| Formula | Symmetry | System | Functional | Remark | Result |
|---|---|---|---|---|---|
| AgCd2GaSe4 | Cm | - | PET-OMAD-S (machine-learned potential) | - | mean atomic volume 26.3 Å³/atom |
| Ti2Pt3 | Immm | - | DFT-r2SCAN | - | calculated electronic band gap 0.00 eV |
| CuFeBi | P4/nmm | +0.8% uniaxial strain along [001] | HISS | - | total magnetic moment per atom 0.91 μB per atom |
| La2YAu3O6 | C2/m | - | DFT-PBEsol | - | mass density 8.112 g/cm³; mean nearest-neighbor separation 2.081 angstrom; lattice parameter a 16.09 angstrom; b 3.740 angstrom; unit-cell parameter c 7.311 angstrom; conventional unit-cell parameter β 101.4 degrees |
| CoNiZnO4 | Imma | at a pressure of 10 GPa | DFT-r2SCAN | - | mean atomic volume 9.2 Å³/atom |
| Ba2Ag2ZnO2Se2 | I4/mmm | - | DFT-HSE06 | - | lattice parameter a 4.234 angstrom; unit-cell parameter c 20.20 angstrom; mass density 6.836 g/cm³; mean nearest-neighbor separation 2.542 angstrom |
| delafossite AgAlO2 | R-3m | - | DFT-r2SCAN | doubtful | directionally averaged hole effective mass (harmonic mean) 1.174 m₀ |
| NbMo2Ni | R-3m | - | vdW-DF-cx | - | N(E) within ~0.2 eV of EF 0.977 states/eV per atom; mean magnitude of the group velocity on the Fermi surface 4.037 10⁵ m/s |
| ScHfIrCo | F-43m | -2% isotropic strain within the (110) plane | DFT-PBEsol | - | mean atomic volume 15.6 Å³/atom |
| MnCoAl4O8 | F-43m | - | DFT-PBEsol | not the ground state | calculated electronic band gap 0.85 eV |
| AgCN | R3m | - | HSE06+D3 | doubtful: it relaxed to a cell whose proportions differ from the given one's by over 8% | elastic constant C44 0.25 GPa |
| Hf2NbVO8F2 | Cm | - | DFT-HSE06 | - | mass density 4.674 g/cm³; mean nearest-neighbor separation 1.841 angstrom; lattice parameter a 9.266 angstrom; b 6.949 angstrom; unit-cell parameter c 8.553 angstrom; conventional unit-cell parameter β 120.6 degrees |
| EuLiTeF | P4/nmm | - | SevenNet-l3i5 (machine-learned potential) | - | E_form -2.23 eV per atom |
| Co2Ag | I4/mmm | - | EAM (force field) | - | mean atomic volume 13.3 Å³/atom |
| ordered W0.5Mo0.5O3 | R3m | -1.5% isotropic strain within the (0001) plane | DFT-r2SCAN | - | mean atomic volume 13.9 Å³/atom |
| Cd5ZnS2Te4 | P3m1 | - | SOGGA | - | calculated direct band gap 0.163 eV |
| BaMn2F6 | P-31m | spin spiral with a rotation angle of 120° | DFT-HSE06 | - | total magnetic moment per atom 0.00 μB per atom |
| Zr3Pd2NiAl3 | P-62m | -0.5% strain applied along the [11-20] axis | DFT-PBEsol | - | N(E) within ~0.2 eV of EF 0.477 states/eV per atom; elastic strain energy 0.259 meV atom⁻¹; tension-positive uniaxial stress -0.665 GPa |
| ScGe3BiTe6 | R3m | - | rev-vdW-DF2 | doubtful: the average over energy may be far from the value at the Fermi level itself, and can even change the other way | N(E) within ~0.4 eV of EF 0.352 states/eV per atom |
| NdGaO3 | Pnma | +3% biaxial strain in the (001) plane, other dimensions held | DFT-PBEsol | - | mean nearest-neighbor separation 2.077 angstrom; distance from neodymium to the closest atom in its first coordination shell 2.356 angstrom; maximum distance from Nd to its first-shell neighbors 2.755 angstrom |
| Sc4CSeS2 | P-1 | - | DFT-PBEsol | - | N(E) within ~0.4 eV of EF 0.321 states/eV per atom; polycrystalline shear modulus in the Voigt-Reuss-Hill approximation 78.08 GPa; Young's modulus (Voigt–Reuss–Hill average) 190.3 GPa; relative energy E_rel (reference: Cmmm ordering) 30.64 meV atom⁻¹; Voigt-Reuss-Hill Poisson ratio ν_VRH 0.219; polycrystalline P-wave velocity 7.186 km s⁻¹ |
| NbMnNi2 | I4/mmm | - | MACE-MPA-0 (machine-learned potential) | - | bulk elastic modulus 157 GPa |
| CoCuAl | P3m1 | - | DFT-r2SCAN | - | elastic constant C13 82.42 GPa; elastic constant C33 276.8 GPa; elastic constant C44 69.87 GPa; max. atomic spin moment ms 2.009 μB; Voigt-Reuss-Hill Poisson ratio ν_VRH 0.277; polycrystalline P-wave velocity 6.070 km s⁻¹ |
| Zr3IrNi3Si5 | R3m | - | MACE-MPA-0 (machine-learned potential) | without LO-TO splitting | highest-frequency Γ mode without LO–TO splitting 310 cm-1 |
| SrTaBr7 | P21/m | - | r2SCAN0 | doubtful: the cells may differ in a second way, such as a distortion that only some of them made, so their differences needn't come from the stated change | calculated direct band gap 3.102 eV |
| Ca2Y3TiO8 | Cm | cell parameters taken from Ca2Y3LuO8 | DFT-r2SCAN | - | mean nearest-neighbor separation 2.205 angstrom; mean Ti-site bond distance (CN = 6) 2.150 angstrom |
| ordered Ga0.625Al0.375As | R3m | R3m chemical order, 25% hetero-pairs | WC | doubtful: it includes the strain energy of another functional's geometry | E_form -0.38 eV per atom |
| CoC6N6H3 | P-31m | - | PET-OMat-S (machine-learned potential) | - | mean atomic volume 12.8 Å³/atom |
| Al6Te2Se3S | P3m1 | +1% isotropic strain within the (0001) plane | DFT (LDA) | - | calculated direct band gap 1.382 eV |
| Ni7Pd2 | P-62m | - | EAM (force field) | - | mean atomic volume 12.2 Å³/atom |
| monoclinic benzene (C6H6) | P21/c | - | r2SCAN+D3(BJ)-ATM | - | me* 1.44 m₀ |
| CaMgOS | P63mc | - | MACE-MPA-0 (machine-learned potential) | - | bulk elastic modulus 65 GPa |